Simulation summary

[DFT-r2SCAN] Ni8Pt2Sn [No. 12]: electrons per atom (filled shells, Sn 5p) = 3.1, band centre from the Fermi level (filled shells, Sn 5p) = -4.65 eV
[DFT-r2SCAN] Ta3VRu2 [No. 123]: shear modulus = 99.0 GPa, Young's modulus = 262 GPa, Poisson ratio = 0.32, density = 14.1 g/cm³, hydrostatic bulk modulus = 249 GPa, universal anisotropy index = 0.10
[r2SCAN+rVV10] La8Sb3Te4S [No. 166]: states at the Fermi level per eV per atom of its element (La 5d) = 0.69, states at the Fermi level per eV per atom of its element (La 4f) = 0.13, states at the Fermi level per eV per atom of its element (Sb 5s) = 0.002, states at the Fermi level per eV per atom of its element (Sb 5p) = 0.080, states at the Fermi level per eV per atom of its element (Te 5s) = 0.003, states at the Fermi level per eV per atom of its element (Te 5p) = 0.069
[r2SCAN+rVV10] K2PbPuCl8 [No. 47]: effective density of valence states at 300 K = 9.9e+19 per cm³, distance to the next valence band of its spin = 0.00 eV, distance to the valence top of the other spin = 0.02 eV
[DFT-r2SCAN] Ca2Yb(BO3)2 [No. 12]: permittivity at 633 nm (ε1) = 2.5, permittivity at 633 nm (ε2) = 1.0
[r2SCAN+rVV10] Cs2UO2Br4 [P21/c]: field gradient Vzz (Cs) = 1.59 ×10²¹ V/m², field gradient's asymmetry (Cs) = 0.74, quadrupole coupling size (Cs) = 0.131 MHz, highest NQR line (Cs) = 0.027 MHz, field gradient Vzz (U) = 65.6 ×10²¹ V/m², field gradient's asymmetry (U) = 0.03
[DFT-r2SCAN] Pd13Te3 [No. 227]: electrons per atom (filled shells, Pd 4d) = 9.4, band centre from the Fermi level (filled shells, Pd 4d) = -2.64 eV, electrons per atom (filled shells, Te 5s) = 1.7, band centre from the Fermi level (filled shells, Te 5s) = -12.76 eV, electrons per atom (filled shells, Te 5p) = 3.8, band centre from the Fermi level (filled shells, Te 5p) = -5.46 eV
[DFT-HSE06] SnON [No. 12]: calculated least direct gap = 3.37 eV, calculated band gap with spin-orbit coupling = 2.98 eV, calculated least direct gap with spin-orbit coupling = 3.36 eV
[DFT-r2SCAN] Sr2PdScO6 [No. 14]: net moment = 0.1 μB/atom
[r2SCAN shifted to the HSE06 gap] Cs3Tl(SeO4)2 [No. 164]: refractive index at long wavelengths = 1.71, electronic permittivity = 2.93, refractive index at 589 nm = 1.74, birefringence at long wavelengths = 0.018, birefringence at 589 nm = 0.019, Abbe number = 42
[r2SCAN+rVV10] Sr2CaTe3 [Immm]: distance to the next valence band = 0.00 eV
[DFT-r2SCAN] Zr4AgSi4 [C2/m]: bulk modulus = 145 GPa
[DFT-r2SCAN] YSc2ZrAs4 [No. 10]: reflectance (450 nm) = 41 %, reflectance (550 nm) = 41 %, reflectance (633 nm) = 38 %, reflectance (650 nm) = 37 %
[DFT-r2SCAN] Sc3Pt2Zn3 [P-62m]: mean Bader charge (Sc) = 1.61 e, mean Bader charge (Pt) = -1.87 e, mean Bader charge (Zn) = -0.36 e
[r2SCAN+rVV10] C9H4FeN2O4 [No. 14]: net moment = 0.0 μB/atom
[DFT-r2SCAN] theta-CuAl2 [I4/mcm]: reflectance (450 nm) = 76 %, reflectance (550 nm) = 73 %, reflectance (633 nm) = 67 %, reflectance (650 nm) = 66 %
[DFT-HSE06] Sr4Y2Fe6O15 [No. 42]: sizes of the largest moments within atomic spheres (Fe) = 3.75 μB, sizes of the largest moments within atomic spheres (O) = 0.25 μB
[r2SCAN+U] Li4CuTeO6 [No. 5]: mean Bader basin volume (Li) = 3.0 Å³, mean Bader basin volume (Cu) = 9.0 Å³, mean Bader basin volume (Te) = 8.3 Å³, mean Bader basin volume (O) = 13.7 Å³
[DFT-r2SCAN] Ti6RhSb2 [No. 189]: electrons per atom (filled shells, Ti 3d) = 3.0, band centre from the Fermi level (filled shells, Ti 3d) = -1.49 eV, electrons per atom (filled shells, Rh 4d) = 8.2, band centre from the Fermi level (filled shells, Rh 4d) = -3.48 eV, electrons per atom (filled shells, Sb 5s) = 1.5, band centre from the Fermi level (filled shells, Sb 5s) = -10.47 eV
[DFT-r2SCAN] UVSe3 [No. 62]: energy of formation = -1.4 eV/atom
[DFT-r2SCAN] LiPdAlF6 [No. 163]: gap slope with pressure = 6.8 meV/GPa, calculated gap slope with log volume = -0.61 eV, calculated least direct gap slope with log volume = -0.73 eV, log moment slope with log volume = 0.00, hydrostatic bulk modulus = 90.6 GPa
[DFT-r2SCAN] Sc4AgAl3 [No. 123]: resistivity times mean free path along worst axis = 29.5 ×10⁻¹⁶ Ω m²
[DFT-r2SCAN] LaMg2SnSi [No. 107]: field gradient Vzz (La) = 4.58 ×10²¹ V/m², field gradient's asymmetry (La) = 0.00, quadrupole coupling size (La) = 22.8 MHz, highest NQR line (La) = 4.89 MHz, field gradient Vzz (Mg) = 0.28 ×10²¹ V/m², field gradient's asymmetry (Mg) = 0.23
[DFT-r2SCAN] Ba8Ni3Si43 [No. 155]: nearest neighbours (Ni–Si) = 2.24 Å, nearest neighbours (Si–Si) = 2.32 Å, nearest neighbours (Ba–Si) = 3.22 Å